Simulation summary

formula, space group, system, functional, B0 [GPa], measured
tetragonal ThIr2Sn2, "P4/nmm, no. 129", -, r²SCAN, 158, -
antiperovskite Co3ZnN, -, -, r²SCAN, 218, -
orthorhombic PbO (plumbous oxide), "Ibam, no. 72", -, r2SCAN+rVV10, 29, PbO (phase not stated): bulk modulus = 23.1 GPa
TiNb4, I4/mmm, -, GGA-PBE, 154, -
trigonal K2LiAs3Te3O18, "P3, no. 143", -, r2SCAN+rVV10, 58, -
rhombohedral CsAl(CO3)2, "R-3c, no. 167", -, r²SCAN, 65, -
tetragonal Ni4Sb, "I4/m, no. 87", -, r²SCAN, 196, -
orthorhombic NaO3 (sodium ozonide), "Imm2, no. 44", -, r²SCAN, 29, -
tetragonal ScAg4, "I4/m, no. 87", -, r²SCAN, 103, -
orthorhombic NiCoPt2O6, "Cmmm, no. 65", -, r2SCAN+U, 228, -
cubic ZnZrF6 (zinc fluorozirconate), "Fm-3m, no. 225", -, GGA-PBE, 79, -
MgZnB2O5, P-1, -, r2SCAN+rVV10, 135, -
hexagonal Gd3Si5B, "P-62m, no. 189", -, GGA-PBE, 94, -
rhombohedral NaAl(CO3)2, "R-3, no. 148", -, r²SCAN, 81, -
orthorhombic V2CrBC2, "Cmcm, no. 63", -, GGA-PBE, 297, -
cubic SrHg, "Fd-3m, no. 227", -, r²SCAN, 35, -
ZrIr2, Fd-3m, -, GGA-PBE, 248, -
delafossite silver cobaltite, "R-3m, no. 166", -, GGA-PBE, 161, -
orthorhombic W3MnB4, "Pmm2, no. 25", spin polarization neglected, r²SCAN, 345, -
Ta2Os2Ga, R-3m, -, r²SCAN, 261, -
trigonal SrBe2As2, "P-3m1, no. 164", spin polarization neglected, r²SCAN, 70, -
orthorhombic CeSmAl2O6, "Pmc21, no. 26", -, GGA-PBE, 177, -
rhombohedral VB2 (vanadium diboride), "R-3m, no. 166", -, r²SCAN, 275, VB2 (P6/mmm): bulk modulus = 322 GPa
GdZn3, Pnma, -, GGA-PBE, 67, -
cubic Ba2LuUO6, "Fm-3m, no. 225", -, r2SCAN+U, 135, -
LiY2CuGe2, P21/m, -, r²SCAN, 76, -
tetragonal Cd3SiO5 (cadmium oxyorthosilicate), "P4/nmm, no. 129", -, r²SCAN, 140, -
Heusler LiNi2Ge, "Fm-3m, no. 225", -, r²SCAN, 148, -
orthorhombic Na2PtO2, "Immm, no. 71", -, GGA-PBE, 70, -
orthorhombic Lu4As2Te3, "Immm, no. 71", -, r²SCAN, 54, -
Re4Os5Pd, Cm, no spin, r²SCAN, 388, -
orthorhombic Ti3SbN, "Cmcm, no. 63", -, r²SCAN, 152, -